DFT results

A Cl atom (in Cl3MoO; bonded to Mo; one of 3 alike) of the adsorbed product of the step O-H* + MoOCl4 → O-MoOCl3* + HCl on α-cristobalite SiO$_2$(101) with 4.9 Q³ silanols/nm² (adsorption density 0.61 nm⁻²) was studied in HSE06 ΔSCF on r²SCAN+rVV10 geometries (remark: its lab check passed, but had no case like this; the product may have lower forms; less sure, as electrons probably drifted into a level that the hole pulls down), where its binding energy E$_b$ of the chlorine 2p3/2 level with respect to the vacuum level of the surface without adsorbates (calibrated to one measured line) equals 205.37 eV.
Within r²SCAN+rVV10 on r²SCAN geometries, an interstitial Na atom in organosilicate glass (SiCOH) with 25% CH$_2$ bridges (cell average, taking the minimum-energy configuration from each cell) (remark: not checked against measurements; the glass is a bond-switching model; charge or spin leaves the guest in some cells) is found to have a trap level E$_t$ − E$_v$ (0/+) of 4.64 eV.
the reaction Mo((CH3)3CN)2(N(CH3)2)2* → Mo((CH3)3CN)2(N(CH3)2)* + N(CH3)2* on Mo(321) was studied in r²SCAN+rVV10//rev-vdW-DF2 (remark: this method puts whole depositions too far uphill), where its ΔE$_{rxn}$ (species adsorbed separately) equals -2.66 eV.
The etch step H2O2(g) → H2O (near the surface, with no covalent bond to it) + O (on its neighbour Si and the site's own Si), with the surface's Si-Si (the named bond) parted (the first reaction of H2O2 near the Si-Si back bond of (*Si)3SiH) on Si(111), with one H on each top Si atom (1.15 nm² cell) was studied in HSE06-D3(BJ)//r²SCAN+rVV10 (remark: not checked against measurements), where its adsorption energy before reaction (negative if bound) equals -0.16 eV and its ΔE from the separated reactants to the product equals -4.41 eV.